First-principles data

LDA gives InGaS2 [P-3m1] (+0.75% biaxial strain in the (0001) plane) a calculated E_gap of 0.63 eV.
GGA-PBEsol gives Sr2BiTaO6 [Amm2] (+2% (010) biaxial strain) a calculated E_gap of 0.97 eV.
HSE predicts that CuGeO2 [P4/nmm] (same cell size and shape as SnGeO2) has a calculated E_gap of 0.00 eV.
GLLB-SC predicts that GaAl2N2P [P21] has a calculated E_gap of 4.21 eV.